Calculated properties

| compound | space group | system | theory | remark | result |
|---|---|---|---|---|---|
| α-PdCl2, (110) surface | - | reaction Pd* + 2 Cl* + H2O(g) → Pd vacancy + PdCl(OH)(g) + HCl(g) at a top Pd atom (originally bonded to 4 Cl), 1.55 nm² slab cell | HSE06-D3(BJ)//r2SCAN+rVV10 | r2SCAN+rVV10 missed its lab check on which materials etch; another spin state is close in energy | overall reaction energy per atom removed 6.43 eV |
| the aqueous oxidation of the Si-Si bond of Si(OH)2-Si on an edge of a ten-atom cage cut from silicon and capped with H, as on a (100) face (a cluster model of silicon) by ClO⁻ | - | 3 further explicit waters, etchant at 1 mol/L, an alternative to the lowest path found, multistep oxidation | r2SCAN-D4/SMD//B3LYP-D4 | this method missed its lab check; only the oxidant's O transfer was searched, and its Cl transfer may be much faster | Gibbs energy barrier at 25 °C (largest rise from the reactants or any minimum reached first) 46.1 kJ/mol |
| HZO | Pc, monoclinic | W_{Hf}–Y_{Zr} pair, polar orthorhombic phase, Hf and Zr in alternate (001) planes, charge -1, spin 1, about C1 symmetry, nucleus: O with 1 W at 2.10 Å, 2 Zr at 2.15 to 2.30 Å and 1 Hf at 2.22 Å, 2.1 Å from the atom with the most spin | DD-PBE0 on HSE06 geometries | the sign means little, as η is near 1 | quadrupole coupling eQVzz/h of ¹⁷O -1.48 MHz |
| ZnF2(110) with a single extra ZnF2 formula unit | - | reaction ZnBr2* → ZnBr2(g) at the added Zn atom (originally bonded to 5 F), 1.65 nm² slab cell | r2SCAN+rVV10 | not checked against measurements | desorption energy of the etch product 1.90 eV |
| isolated W adatom on Al(111) whose top layer contains Mg at a fraction of 1/4 | - | - | RPBE | the same calculation in r2SCAN+rVV10 missed its lab check on metal adatoms; the adatom is metastable, as it's lower once it enters or rearranges the surface; functionals disagree on its spin; the added element's arrangement is assumed | adsorption energy from the free atom (negative if bound) -3.877 eV |
| a-HfO2 carrying 6.7 OH nm⁻², 3.3 nm⁻² of which were then replaced by Cl | - | recoil ejection of HfCl from the surface, 14.33 eV outward normal kick, whole HfCl moiety with shared ligands, anchored by 5 Hf-O, 1 Hf-Cl and 1 Cl-Hf bonds, Hf 3.39 Å below the highest atom, 1.19 nm² cell, 0 K, 1 trajectory | r2SCAN molecular dynamics | may be off, as the trajectory didn't conserve energy well; a learned potential made the glass | gain in potential energy (at 178.3 fs) 8.08 eV; gain in potential energy (at 232.09 fs) 9.61 eV; gain in potential energy (at 352.27 fs) 9.83 eV; gain in potential energy (at 460.23 fs) 9.46 eV; gain in potential energy (at 549.28 fs) 9.36 eV |
| (101)-oriented alpha-cristobalite SiO2 with a surface concentration of 4.9 NH2/nm2 | - | reaction N-H* + BCl3 → N-BCl2* + HCl (first ligand exchange), A_cell = 1.63 nm² | r2SCAN+rVV10 | this method missed its lab check on barriers; the surface is metastable, as it has a lower form | activation barrier (from the adsorbed state) 0.62 eV; transition-state energy (relative to the separated reactants) -0.98 eV; reverse barrier (from the adsorbed products) 0.20 eV; overall barrier (largest rise from any state to a later one, desorption included) 1.01 eV |
| adsorbate-free Ir(111) | - | surface Ir atom (bonded to 9 Ir, and to Si of the adsorbate; 0.1 Å above the adsorbate-free surface's top heavy atom) beside intact adsorbed SiBr4, areal coverage of 0.98 per square nanometer | RPBE ΔSCF on r2SCAN+rVV10 geometries | its lab check passed, but had no case like this; at best metastable, as a reacted form is lower | core-level Ir 4f7/2 binding energy (from the Fermi level, calibrated to one measured line) 60.50 eV; core-level Ir 4f7/2 binding-energy shift (relative to the substrate's own line) -0.31 eV |
| Si_C near the SiO2/4H-SiC polar-face interfaces (model 3) | - | 5.8 Å into the 4H-SiC from interface 2, the C face, (000-1), of 4H-SiC against SiO2, at a site bonded to 4 Si, Fermi level at the VBM of 4H-SiC, against Si and graphite | HISS | one site in one model; not checked against measurements | formation energy (charge +2) 4.34 eV; formation energy (charge +1) 4.12 eV; formation energy (charge 0) 4.60 eV |
| BN | F-43m | interstitial Cu, charge -1 | r2SCAN + T-matrix | not checked against measurements; the defect's scattering is probably a little low; a charged defect's resonance can depend on the cell's size | lowest resonant phonon-scattering frequency (sharp or broad, from the scattering phase shifts) 5.5 THz |
| PH3 on the AlN(0001) surface with three F atoms per four top-layer Al | - | adsorbed as the whole molecule, 1.00 per square nanometre | r2SCAN+rVV10 | not checked against measurements; the slab has an unscreened polarization field; a bond of the surface opens | adsorption energy (negative if bound) -1.84 eV |
| amorphous phase of In-Ga-Zn-O with 1:3:2 cation stoichiometry | - | O atom (bonded to 1 In and 2 Ga; 3.33 Å from the defect) at an O vacancy with one H 2.6 Å away (charge -1; as H on metal; the missing O was bonded to 1 Ga and 3 Zn; the metals nearest to the vacant site are Ga at 1.5 Å, Zn at 1.7 Å, Zn at 1.8 Å, Zn at 3.0 Å and Ga at 3.3 Å) | r²SCAN | not checked against measurements; a learned potential made the glass; metals trap two of the electrons, and in HSE06 such forms are almost never as stable as charge +1; without the cell's charged background, about 0.2 eV higher per unit of positive charge; with the core hole its sign may differ | initial-state O 1s binding-energy shift (relative to its element's mean in the defect-free film) 0.15 eV; initial-state O 1s binding-energy shift (relative to the same atom without the defect) -0.34 eV |
| O-site N dopant in amorphous InGaZnO (In/Ga/Zn = 2/2/1) | - | charge +1, as N bonded to an O, with O bonded to Ga at 1.98 Å, In at 2.30 Å, and N bonded to Ga at 1.92 Å, Ga at 1.96 Å, In at 2.45 Å | r²SCAN | a learned potential made the glass | O-N bond length 1.514 Å; highest harmonic wavenumber of the defect's atoms, with the host held 775 cm-1; Bader charge of that O -0.87 e; Bader charge of that N -0.91 e |
| amorphous W72N18O10 | - | melt-quenched, atoms at rest | LDA + Kubo-Greenwood on PBEsol geometries | the same calculation in r2SCAN missed its lab check on glasses; a learned potential made the glass | residual resistivity 169 μΩ cm |
| Hf(NMe2)4 adsorbed on GaAs(100)-(2×2), ending in As-S pairs | - | adsorbed as the whole molecule, 0.78 per square nanometre | ωB97M-V//r2SCAN+rVV10 | not checked against measurements; a bond of the surface opens | adsorption energy (negative if bound) -1.42 eV |
| clean C54 TiSi2(001) surface | - | surface Ti atom (bonded to 8 Si, and to Cl and W of the adsorbate; level with the adsorbate-free surface's top heavy atom; one of 2 alike) beside intact adsorbed WCl5, areal coverage of 0.64 per square nanometer | RPBE ΔSCF on r2SCAN+rVV10 geometries | its lab check passed, but had no case like this; the thin slab distorts; the surface is metastable, as it has a lower form; at best metastable, as a reacted form is lower | core-level Ti 2p3/2 binding-energy shift (relative to the substrate's own line) 0.61 eV |
| bilayer of a-Al2O3 on top of a-In3GaZn2O8 | - | O vacancy with added H (charge +1; 0.8 Å into the amorphous In3GaZn2O8 from the interface; nearest its centre are H at 0.0 Å, Al at 1.7 Å and In at 2.0 Å) in a stack | PBEsol on HSE06 geometries | atoms' shifts narrowly missed their lab check; one small model of the interface | initial-state Al 2p binding-energy shift caused by the defect (one atom 3.4 Å from the defect's centre) 0.58 eV; initial-state In 3d binding-energy shift caused by the defect (one atom 3.5 Å from the defect's centre) 0.21 eV; initial-state O 1s binding-energy shift caused by the defect (one atom 3.6 Å from the defect's centre) 0.53 eV |
| hydroxylated monoclinic ZrO2(-111) surface (4.5 bridging OH/nm²) | - | F atom (bonded to C; one of 2 alike) of intact adsorbed hexafluorobutadiene, areal coverage of 0.75 per square nanometer | PBEsol ΔSCF on r2SCAN+rVV10 geometries | not checked against measurements | core-level F 1s binding-energy shift (relative to F bonded to C in gaseous C4F6, F-C 1.31 Å) -1.73 eV |
| P segregated to the coincidence interface between Ru(0001) and TiN(001) | - | A = 1.01 nm² per solute, coincidence lattice of 16:11 surface meshes, azimuthal rotation 4.3°, TiN strained by 3.1% and -0.2% | RPBE | the same calculation in r2SCAN missed its lab check; an idealized interface, with no sites tried inside the TiN | Rice-Wang change in the work of separation per solute atom (negative if embrittling) (solute on the TiN fracture surface) 1.53 eV |
| niobium trialuminide | I4/mmm, tetragonal | Ge_{Nb} center | r²SCAN | - | Bader charge of Ge -1.48 e; magnetic moment of Ge 0 μB; relaxation volume 6.9 Å³; shortest Ge-Al distance 2.69 Å |
| interstitial O near the Ge(001)/HfO2 interface | - | 0.5 Å into the Ge from interface 1, the upper (001) face of Ge against HfO2, bonded to 2 Ge at charge +2, bonded to 1 Ge + 1 Hf at charge -2 | HSE | one site in one model; includes a wider rearrangement of the stack; not converged with the cell's size; this method missed its lab check; includes rebonding | mass-weighted displacement ΔQ between the charge states (+2/0) 21.9 amu^½ Å |
| Cu2O(111) (clean surface) | - | Si atom (bonded to N and 3 C) of intact adsorbed SiMe3(NMe2), areal coverage of 0.81 per square nanometer | r2SCAN on r2SCAN+rVV10 geometries | another termination may be more stable; the surface is metastable, as it has a lower form | Bader charge of Si (ground state) 2.83 e; Bader charge of Si (with the core hole, counting its charge) 2.04 e; adsorbate's gain of Bader electrons with the core hole (which overstates the charge transfer) 0.16 |
| underdense amorphous InGaZnO4 of density 5.53 g/cm³ | - | O atom (bonded to 3 Ga; 2.50 Å from the defect) at an O vacancy with one H 4.3 Å away (charge +1; as H on metal; the missing O was bonded to 3 Ga and 1 Zn; the metals nearest to the vacant site are Ga at 2.1 Å, Zn at 2.2 Å, Ga at 2.4 Å, Ga at 2.5 Å and Ga at 3.1 Å) | r²SCAN | not checked against measurements; a learned potential made the glass; the structure isn't a minimum in HSE06; without the cell's charged background, about 0.2 eV higher per unit of positive charge; with the core hole its sign may differ | initial-state O 1s binding-energy shift (relative to its element's mean in the defect-free film) 0.51 eV; initial-state O 1s binding-energy shift (relative to the same atom without the defect) 0.35 eV |
| Ni(CH2CHCH2)2* dissociation to Ni(CH2CHCH2)(CH2CHCH)* and H* on the Ni/Si-terminated NiSi(111) surface at a preadsorbed Cl coverage of 5.2 nm⁻² | - | slab cell with a surface area of 1.16 nm² | r2SCAN+rVV10//rev-vdW-DF2 | the same calculation in rev-vdW-DF2 missed its lab check on clean surfaces' barriers; the barrier may be too high, as the path starts above the reactants' lowest state; the layer rearranges into a higher form than its reference, and a lower one may exist; the search may have missed a lower arrangement of the layer; it binds differently on the clean surface | energy of the transition state less that on the clean surface, both relative to the gas 1.63 eV |
| gas-phase ligand exchange via proton transfer WCl6 + (CH3)3CNH2 → W((CH3)3CNH)Cl5 + HCl | - | - | ωB97X-D3(BJ) | - | reaction entropy at 298 K and 1 bar -10.7 J/(mol K); zero-point contribution to the reaction enthalpy -11.6 kJ/mol |
| cubic gallium phosphide | - | N_{P}–Te_{P} pair, charge +1, Cs symmetry, local vibrational mode: the highest of 3, mainly a stretch of Ga-N | HSE06 at r2SCAN's lattice | - | harmonic wavenumber (64-site cell, one k-point) 520 cm-1 |
| Si(C6H5)(OH)2-OSiH3 + H3PO4 Si-O bond-cleavage step in water, on a cluster model of a low-κ film or silane monolayer | - | plus 3 explicit H2O, etchant conc. 1 M, proceeding associatively | r2SCAN-D4/SMD//B3LYP-D4 | this method missed its lab check; in ωB97M-V/SMD it lies below a neighboring minimum, so is no barrier from that side | Gibbs energy of the first transition state relative to the separated reactants (Si-O forms, 25 °C) 50.2 kJ/mol |
| GaAs (F-43m) with 6.25% of the Ga atoms replaced by Pb (1.4×10²¹ cm⁻³) | - | periodically repeated neutral dopants, lattice constants fixed at the undoped r2SCAN values, no SOC | HSE06 on r2SCAN geometries | not checked against measurements; its carriers are neither clearly free nor bound | shift of the valence band edge on doping (aligned at the host's cores) 0.001 eV; spectral weight kept by the valence band edge 96 %; share of the valence band edge on Pb 2.4 % |
| reaction Ru(C6H6)(chd)* → Ru(chd)* + C6H6* on Ru(10-15) precovered with 11.8 H per nm² | - | 1.69 nm² cell, chd: 1,3-cyclohexadiene | harmonic transition-state theory on r2SCAN+rVV10//rev-vdW-DF2 | the same calculation in rev-vdW-DF2 missed its lab check on clean surfaces' barriers; an adsorbate's ring lies on the surface, and has nearly left its metal; may be too fast, as any rise to the separated fragments isn't counted | log10 of the forward rate constant in s⁻¹ (200 °C) 8.4; log10 of the forward rate constant in s⁻¹ (300 °C) 9.3; log10 of the forward rate constant in s⁻¹ (400 °C) 10.0 |
| amorphous Ga-Zn oxide (Ga:Zn = 5:1) | - | Ga atom (bonded to 4 O; 2.79 Å from the defect) at interstitial H (charge -1; as a hydroxyl; nearest metals Ga at 2.5 Å, Ga at 2.8 Å, Ga at 2.8 Å, Ga at 2.8 Å and Zn at 3.2 Å) | HSE06 on r2SCAN geometries | such values missed their lab check; a learned potential made the glass; metals trap two of the electrons | quadrupole coupling C_Q of ⁷¹Ga 13.1 MHz |
| amorphous InGaO_x (In/Ga = 3/1) | - | O atom (bonded to 3 In at 2.10 to 2.17 Å), quenched structure 7, no defects | HSE06 on r2SCAN geometries | such values missed their lab check; a learned potential made the glass | quadrupole coupling C_Q of ¹⁷O 5.18 MHz |
| pre-reaction complex for the gas-phase abstraction reaction Ga(C2H5)3 + CF3 → Ga(CH3CH)(C2H5)2 + CHF3 | - | total electron spin 1/2 | PW6B95-D3(BJ)//ωB97X-D3(BJ) | not checked against measurements | enthalpy at 298 K relative to the separated reactants -70.2 kJ/mol |